[r2SCAN] In2IrMg6 [P-62m]: volume-normalized absorption cross section of a small nanosphere in water (400–700 nm) = 13 μm²/μm³, volume-normalized absorption cross section of a small nanosphere in water (700–1350 nm) = 3.5 μm²/μm³
[r2SCAN] SnV4C2Sb [P-6m2]: volume-normalized absorption cross section of a small nanosphere in water (400–700 nm) = 15 μm²/μm³, volume-normalized absorption cross section of a small nanosphere in water (700–1350 nm) = 5.0 μm²/μm³
[r2SCAN] MgAg3Sn [Cmcm]: volume-normalized absorption cross section of a small nanosphere in water (400–700 nm) = 15 μm²/μm³, volume-normalized absorption cross section of a small nanosphere in water (700–1350 nm) = 3.9 μm²/μm³
[r2SCAN] TmCuAs2 [P4/nmm]: volume-normalized absorption cross section of a small nanosphere in water (400–700 nm) = 16 μm²/μm³, volume-normalized absorption cross section of a small nanosphere in water (700–1350 nm) = 5.9 μm²/μm³
[r2SCAN] primitive tetragonal Rh4YB4: volume-normalized absorption cross section of a small nanosphere in water (400–700 nm) = 14 μm²/μm³, volume-normalized absorption cross section of a small nanosphere in water (700–1350 nm) = 5.2 μm²/μm³
[r2SCAN] Ni2LaGe2 [P4/nmm]: volume-normalized absorption cross section of a small nanosphere in water (400–700 nm) = 20 μm²/μm³, volume-normalized absorption cross section of a small nanosphere in water (700–1350 nm) = 7.8 μm²/μm³
[r2SCAN] ZnRuSrP [P4/nmm]: volume-normalized absorption cross section of a small nanosphere in water (400–700 nm) = 25 μm²/μm³, volume-normalized absorption cross section of a small nanosphere in water (700–1350 nm) = 6.3 μm²/μm³
[r2SCAN] In4Au3Ba2Ge [P-4m2]: volume-normalized absorption cross section of a small nanosphere in water (400–700 nm) = 20 μm²/μm³, volume-normalized absorption cross section of a small nanosphere in water (700–1350 nm) = 5.3 μm²/μm³